Compound & Case & Functional & Remark & RMS field spread σB of the whole In, Ga and H EPR hyperfine pattern about its center of gravity [mT] & Overall ESR hyperfine broadening from In, Ga and H nuclei (standard deviation σ, single dominant nucleus excluded) [mT] & Normalized participation ratio of the spin density (~170-atom cell) \\
\hline
a-InGaZnO4 at a low density of 5.24 g/cm³ & O vacancy (charge +1; the missing O was bonded to 2 Ga and 1 Zn; nearest metals Ga at 1.8 Å, Zn at 2.1 Å, Ga at 2.5 Å, In at 3.4 Å and In at 3.7 Å) & DFT-r2SCAN & not checked against measurements; a learned potential made the glass; this form is never the stable one in HSE06 & 133.9 & 10.9 & 0.028 \\